First-principles data

Pca2_1 ZrO2 (001) slab in vacuum (3 cation layers), P_s along c, 1 × (OH⁻ on the + face, H⁺ on the − face) adsorbed per cell of area 27 Å² / one-shot HSE06 on r²SCAN+rVV10 orbitals and geometries (remark: not checked against measurements; the bare film is only metastable) / E(products) − E(reactants) per pair of charges put on the faces when the bare slab takes up H2O: -3.021 eV
vacuum-separated HfO2 (001) slab containing 6 cation planes and constructed from the tetragonal structure (space group P42/nmc), hkl for a 3.6 × 3.6 × 5.2 Å cell, 2 O_ads (peroxo) per 25 Å² cell per side / LDA on r²SCAN+rVV10 geometries (remark: not checked against measurements; the bare film is only metastable; it may have no barrier to the lower form; only metastable) / chemisorption energy per O from O2 as a peroxo species on the bare film (negative when favoured): -0.131 eV
antipolar o-Hf0.5Zr0.5O2 (100) film (Pbca, freestanding, 6 cation layers thick), indices based on a 10.0 × 5.2 × 5.1 Å unit cell, alternating Hf/Zr layers, 1 substitution(s) of 2 Cl for one O per 27 Å² on each side / LDA on r²SCAN+rVV10 geometries (remark: not checked against measurements; the bare film is only metastable) / ΔE_rxn per O exchanged for 2 Cl (clean-slab reference, HCl consumed, H2O formed, negative if favored): -1.760 eV